Computed values

The Nb$_{\mathrm{Sn}}$-V$_{\mathrm{Sn}}$ associate in tetragonal rutile stannic oxide (charge -2, spin 1/2, about C1 symmetry, nucleus: Sn with 6 O at 1.93 to 2.12 Å, 2.1 Å from the atom with the most spin) was studied in HSE06 hybrid DFT (remark: the isotropic part lacks core polarization), where its ¹¹⁹Sn isotropic hyperfine parameter equals 153 MHz and its ¹¹⁹Sn dipolar hyperfine coupling T (A∥ = a$_{iso}$ + 2T) equals 6.04 MHz.